Task: estimate the r2SCAN on HSE06 geometries result for the As–Be complex (As_N–Be_Ga) in GaN (charge 0, spin 1/2, about Cs symmetry, nucleus: Ga with 4 N at 1.97 to 1.98 Å, 3.14 Å from the atom with the most spin).
Answer: ⁶⁹Ga quadrupole coupling constant 7.23 MHz and Voronoi spin population of the atom -0.001 electrons